Simulation summary

(10-10)-oriented ZnCaGe surface in P6_3/mmc, half a plane of Ca termination above ZnGe; r2SCAN; half the trace of the surface stress tensor (tensile positive): -0.4 N/m
YbCuW2O8 in P2/c, (011) surface, ending in O (out of CuO) over half a plane of O, Cu (out of CuO) and W; r2SCAN; specific surface energy: 0.73 J/m^2
CuAlCl4 in P-42c, Si on Al's site; r2SCAN with HSE06 band edges; (+/-) level relative to the valence band maximum: 2.15 eV; (+/-) level's depth below the conduction band minimum: 2.34 eV
(111)-oriented C15 Al2Eu surface, Eu termination above 3 Al; r2SCAN; E_vac − E_F: 1.74 eV
Co2Al9 in P21/c, (010) surface, ending in Al over Al; r2SCAN; specific surface energy: 1.63 J/m^2
tetragonal rutile tin(IV) oxide, complex formed by a Sb-for-Sn substitution and a F-for-O substitution; r2SCAN (remark: at or just beyond a band edge in HSE06); (2+/0) level relative to the valence band maximum: 2.01 eV
In2Sr4N in I4_1/amd, neutral Sr vacancy, site 8e at 0 0.25 0.13, Sr-rich; r2SCAN; unrelaxed formation energy E_f: 3.19 eV
(71-1)-oriented TiAl4O8 surface in C2/m, TiAl4O8 termination above TiAl4O8; r2SCAN; specific surface energy: 1.79 J/m^2
In3Mg in Pm-3m, neutral Mg vacancy, Mg-rich; r2SCAN; E_f: 0.27 eV
(10-1)-oriented BaP2 surface in P2_1/c, Ba termination above P, from the bulk band edges; r2SCAN+rVV10; ionization potential (IP): 3.89 eV
Pt3YP in P4mm; r2SCAN; atomic volume: 17.4 Å3/atom
(001)-oriented C26H36Cd2N2S6 surface in P-1, S (out of CS) termination above H, CdH2 (out of CdCH6), C, 2 C, C, HS, 2 C, 2 C, HS, H, C, 2 C, C, CdCH6, H, CS and CNH2, from the bulk band edges; HSE06; ionization potential (IP): 5.47 eV